{"formula": "La-doped, O-deficient anatase TiO2 (2 La_Ti + 1 V_O in 12 f.u.)", "case": "lowest arrangement found, stress-free, space group P1, the ideal anatase cell's axes a ≤ b, single domain at 0 K and fixed strain", "xc": "DFT-LDA", "remark": "the same calculation in r2SCAN+rVV10 missed its lab check; the anatase cell is partly reconstructed", "smallest principal value of the zero-frequency dielectric tensor": 21.2, "intermediate principal static dielectric constant": 25.8, "static dielectric constant κ along the highest-permittivity principal axis": 28.9}
{"formula": "perovskite SrTiO3/BaTiO3 (110) superlattice", "case": "1 and 1 cation planes in turn, stress-free, space group Pm, pseudocubic axes a ≤ b, single domain at 0 K and fixed strain", "xc": "GGA-PBEsol", "remark": "the same calculation in r2SCAN+rVV10 missed its lab check; the cell is polar, so this may be a frozen ferroelectric's response; omits the quantum motion that keeps real SrTiO3 non-polar", "smallest principal value of the zero-frequency dielectric tensor": 57.6, "intermediate principal static dielectric constant": 108, "static dielectric constant κ along the highest-permittivity principal axis": 282}
{"formula": "rutile TiO2", "case": "(110) film clamped to the lattice of MoO2, space group Imma, the ideal rutile cell's axes a ≤ b, single domain at 0 K and fixed strain", "xc": "GGA-PBEsol", "remark": "the same calculation in r2SCAN+rVV10 missed its lab check; undoped rutile TiO2 comes out much too soft", "smallest principal value of the zero-frequency dielectric tensor": 36.8, "intermediate principal static dielectric constant": 82.9, "static dielectric constant κ along the highest-permittivity principal axis": 104}
{"formula": "rutile TiO2 with 1 Al for Ti and 1 Ta for Ti in 8 formula units", "case": "lowest arrangement found, (101) film clamped to the lattice of SnO2, space group P1, the ideal rutile cell's axes, single domain at 0 K and fixed strain", "xc": "r²SCAN+rVV10 with PBEsol's Born charges and ε∞", "remark": "this method missed its lab check; a very soft mode makes the permittivity uncertain normal to the film; for one orientation of the dopants; the cell is polar, so this may be a frozen ferroelectric's response; undoped rutile TiO2 comes out much too soft", "smallest principal value of the zero-frequency dielectric tensor": 69.2, "intermediate principal static dielectric constant": 132, "static dielectric constant κ along the highest-permittivity principal axis": 196}